DFT results

[GGA-PBE] Cs4Te4Ti (P-421c, tetragonal): calculated smallest direct gap = 1.65 eV
[r2SCAN+D4] Br3O9P5 (R3m, rhombohedral): calculated smallest direct gap = 3.75 eV
[r²SCAN] Sr2GaSbO6 (C2/m): calculated smallest direct gap = 2.26 eV
[r2SCANh] CuZnGaSe3 (Cm): calculated smallest direct gap = 1.10 eV, volumetric mass density = 5.45 g/cm^3, decomposition energy ΔEd (compound minus competing phases) = 15 meV atom⁻¹